r2SCAN+rVV10 gives Bi4Te3Se3 [Cm] a mass per unit volume of 7.53 g/cm^3, a decomposition energy (negative if stable) of 1 meV/atom and an energy of cohesion of 2.95 eV per atom. r2SCAN+rVV10 predicts that Ba2MgAl7 [C222] has a volume per atom of 24.1 Å3/atom. r2SCAN meta-GGA predicts that Ta5Mo3 [Im-3m] has a formation enthalpy of -0.12 eV per atom. RPBE predicts that the chalcopyrite Ga0.5Al0.5N (110) surface (remark: on (110), nearest to Al and N) has a DFT-RPBE H2 dissociation barrier starting from the gas-phase molecule of 0.232 eV and a RPBE transition-state energy for H2 dissociation of 0.23 eV. r2SCAN meta-GGA predicts that ordered Mg0.75Zn0.25Te [I-42m] has a mass per unit volume of 4.15 g/cm^3, a decomposition energy (negative if stable) of 12 meV/atom and an energy of cohesion of 2.89 eV per atom. HSE06 hybrid DFT predicts that CuAlTe2 [I-42d] has a calculated bandgap energy of 2.27 eV. Experimentally, it has a band gap of 2.06 eV (chalcopyrite, 300 K). HSE06 hybrid DFT gives Bi14MoO24 [P1] a calculated bandgap energy of 3.99 eV. RPBE predicts that TaWMo [Fmm2] has a H adsorption energy (RPBE) of -0.80 eV, a N adsorption energy (RPBE) of -1.80 eV and a RPBE adsorption energy difference E_ads(H) − E_ads(N) of 0.993 eV. HSE06 hybrid DFT gives Ba16Cu32O31S [Imm2] a magnetic moment of 0.00 μ_B/atom. r2SCAN meta-GGA predicts that U2Ru5In [Pbam] has an elastic shear modulus of 83 GPa and a Young's modulus of 220 GPa. r2SCAN meta-GGA predicts that CaNbF6 [R-3m] has a mass per unit volume of 2.72 g/cm^3, a decomposition energy (negative if stable) of 28 meV/atom and an energy of cohesion of 5.35 eV per atom. HSE06 hybrid DFT gives Co(C5H3ON4)(N3)·H2O [P21/c] a calculated bandgap energy of 3.32 eV. HSE06 hybrid DFT predicts that Mg2In2Se4S [P-3m1] has a calculated bandgap energy of 1.73 eV. r2SCAN meta-GGA predicts that Sc15Mo8ReO48 [Fmm2] (remark: the magnetic order is undecided) has a magnetic moment of 0.06 μ_B/atom. r2SCAN meta-GGA predicts that Ba2Fe2Ge2N [C2/m] has an elastic shear modulus of 30 GPa and a Young's modulus of 75 GPa. HSE06 hybrid DFT predicts that CsGaO2 [I-42d] has a calculated bandgap energy of 4.90 eV.